| compound | space group | method | result |
|---|---|---|---|
| Ga$_{3}$In$_{4}$Sb$_{3}$As$_{4}$ | R3m | PBEsol | volume 28.4 Å³/atom |
| TaHf$_{3}$As | Pm$\bar{3}$m | SOGGA | lowest optical phonon at the zone centre (negative if imaginary) -73.48 cm⁻¹ |